Computed values

Crystal & Space group & Method & Top edge of the filled d states [eV] \\
\hline
intermetallic AuAl & P2_1/m & PBEsol & -3.89 \\